DFT results

Pd2Si [P-62m], Li on Pd's site, the lowest of the inequivalent sites, rich limits set by the pure elements or spontaneous vacancies, ignoring other compounds by PBEsol on r2SCAN geometries (remark: not checked against measurements) -> Li impurity formation energy in the Pd-rich limit, referenced to bulk Li 0.03 eV, Li impurity formation energy in the Si-rich limit, referenced to bulk Li -1.12 eV
SiCl4 adsorbed on the Si-terminated Mo3Si(110) surface pre-covered by 5.9 I nm⁻², cell cross-section 1.35 nm^2 by r2SCAN+rVV10//rev-vdW-DF2 (remark: the same calculation in rev-vdW-DF2 missed its lab check on clean surfaces) -> adsorption energy E_ads (negative = bound) -0.34 eV, adsorption energy relative to that on the clean surface (positive = destabilized) 0.13 eV
Ga2O3 with an amorphous structure, O atom (neighbours Ga at 1.88 Å (which has 5 O), Ga at 1.89 Å (4 O), Ga at 1.95 Å (4 O); 2.91 Å from the defect) at an O vacancy (charge 0; the missing O was bonded to 3 Ga; nearest metals Ga at 2.1 Å, Ga at 2.1 Å, Ga at 2.3 Å, Ga at 3.0 Å and Ga at 3.2 Å), broadened by 1 eV, energy scale aligned to the experimental peak of ZnO by r2SCAN with half a core hole (remark: such values missed their lab check; a learned potential made the glass) -> O K-edge XANES onset energy at σ = 0.25 Mb 533.25 eV, normalized first moment of the O K-edge XAS spectrum over 528–548 eV 538.98 eV, E_peak (O K-edge XAS, peak 1 of 2) 536.3 eV, hν at the 2nd of 2 O K-edge absorption maxima 542.8 eV
(2×1)-reconstructed Si(100) carrying one Cl on every dimer atom, etch step (*Si)2(*SiCl)SiCl + F(g) → (*Si)2SiClF + *SiCl• (F• breaking the Si-Si dimer bond), 1.18 nm^2 surface supercell by r2SCAN+rVV10 (remark: this method missed its lab check on barriers; no saddle was found; semilocal DFT tends to lower or remove radicals' barriers) -> activation energy from the initial state 0.00 eV
low-k organosilicate glass (SiCOH) with a 1:3 CH3:Si ratio (Si30C10O55H30 supercell), reaction Si-CH3 + HBr → Si-Br + CH4 of one molecule with one Si-CH3 bond, one typical bond, r = 1.83 Å, θ(Si–C–X) = 110°/110°/112°, nearest neighbors of attacked Si: 3 O and 1 C, of leaving C: 3 H and 1 Si by PBE0-D3(BJ) on r2SCAN+rVV10 geometries (remark: the glass is a bond-switching model) -> calculated Eg(Γ) before the molecule arrives 8.00 eV, calculated Γ–Γ gap of the periodic cell at the reactant-complex geometry 7.15 eV, calculated Γ-point band gap of the cell at the transition state 5.75 eV, calculated cell bandgap at the Γ point after the reaction 7.51 eV
loss of one F atom from adsorbed IrF6 to the Ir(211) surface, leaving IrF5* and F*, at a hydrogen precoverage of 5.5 atoms per nm², cell cross-section 1.09 nm^2 by r2SCAN+rVV10//rev-vdW-DF2 (remark: the same calculation in rev-vdW-DF2 missed its lab check on clean surfaces' barriers) -> activation barrier relative to the adsorbed reactant 0.14 eV, Ea,app (from the gas-phase reactant) -2.40 eV
Cl in a subsurface interstitial site of stepped Ru(10-15), 1.0 chlorine atoms per nm², in the most stable of the sites lying 2.15 to 4.3 Å under the surface by RPBE on rescaled rev-vdW-DF2 geometries (remark: the same calculation in rev-vdW-DF2 missed its lab check on pure metals; metastable, as a structure with a displaced host atom lies over 1 eV lower) -> absorption energy of chlorine with respect to gaseous HCl minus half a molecule of H2 (negative values are exothermic) 7.28 eV, energy with respect to surface-adsorbed Cl 8.87 eV
c-diindium trioxide, substitutional C on the O site adjacent to substitutional Ga on the In site (CO–GaIn), charge +3, spin 1/2, on the In site with 6 O at a mean 2.19 Å, about C1 symmetry, nucleus: O with 4 In at 2.13 to 2.34 Å, 2.13 Å from the atom with the most spin by HSE06 (remark: probably depends on the cell's size) -> isotropic ¹⁷O hyperfine constant A_iso -77.2 MHz, ¹⁷O dipolar hyperfine coupling T (A∥ = a_iso + 2T) -3.63 MHz, ¹⁷O CQ 3.17 MHz, asymmetry parameter of the electric-field-gradient (EFG) tensor 0.21, Voronoi spin population of the atom 0.038 electrons, site-projected net spin of s character (PAW sphere) 0.008 electrons
polar orthorhombic (Pca21) HfO2 with Ba on 6.25% of the cation sites and compensating vacancies on 3.12% of the O sites, (111) film at +2% biaxial strain, one quasi-random Hf30Ba2O62 cell by r2SCAN+rVV10 (remark: not checked against measurements) -> lattice parameter a 5.280 angstrom, lattice constant b 5.060 angstrom, c-axis lattice constant 5.141 angstrom
aminated monoclinic HfO2(001), with 3.8 bridging NH2 and 3.8 bridging OH per nm², then modified (added HCl: 0.9 per nm²), recoil ejection of Cl from the surface, Cl atom 0.25 Å below the topmost atom, with 1 Cl-Hf bond to the surface, 6.103 eV recoil along the outward surface normal, 1.06 nm² cell, 0 K, single trajectory by r2SCAN molecular dynamics -> highest force resisting the escape of Cl from the surface 1.35 eV/Å, Cl rise at F_max 0.75 angstrom, polar ejection angle θ as the Cl clears the surface 5 deg, surface-parallel component of the Cl kinetic energy at escape 0.03 eV, kinetic energy of the substrate when Cl clears the surface 0.16 eV, max. displacement in the slab as the Cl gets clear 0.28 angstrom
Si28B24N54C8H10 model of amorphous SiBCN with 8 at.% hydrogen, reaction B-N + HBr → B-Br + H-N of one molecule with one B-N bond, breaking one 1.47 Å bond picked to give a low-energy product, where the target B has 3 bonds to N and the outgoing N has 3 to B, the breaking one meeting the others at 96° and 118° by transition-state theory on r2SCAN+rVV10 (remark: not checked against measurements; the glass is a bond-switching model; this glass's gap and easiest reactions may be those of defects; may be several orders of magnitude too high; the attacked bond doesn't fully break; no tunnelling or back reaction) -> log₁₀ k (k in s⁻¹, from the reactant complex, 25 °C) -14.1, lg r at 25 °C (reaction frequency r per bond in s⁻¹, gas uptake equilibrated at 1 bar) -15.4
TaSi2 [P6222], O trapped at a vacancy of Si, O next to 1 Si, including the vacancy's formation, O taken from O2 gas, removed Si referred to the pure element by r2SCAN+rVV10 on rescaled r2SCAN geometries (remark: not checked against measurements) -> solution energy E_sol excluding zero-point energy 0.18 eV, energy of solution corrected for zero-point vibrations using r2SCAN frequencies 0.21 eV